DFT results

Q: What does DFT (PBE) give for B_{i}⁰ in orthorhombic Ni3CoSi8 [Pmmm, orthorhombic] (24 atoms/cell)?
A: The N(E) within ~0.4 eV of EF is 0.264 states/eV per atom.

Q: What does r2SCAN meta-GGA give for orthorhombic TiHfSi4 [F222, orthorhombic]?
A: The N(E) within ~0.4 eV of EF is 0.313 states/eV per atom.